With r²SCAN, we obtain for AgPt4 (space group I4/mmm, No. 139) an atomic volume of 16 Å^3/atom.
Calculations on Ge2O7ScTm (space group C2, No. 5) with r²SCAN yield an atomic volume of 13 Å^3/atom.
Calculations on CuRhSn4 (space group I4/mcm, No. 140) with r²SCAN yield an atomic volume of 20 Å^3/atom.
With r²SCAN, we obtain for K3O9S3Sb7 (space group P63, No. 173) an atomic volume of 23 Å^3/atom.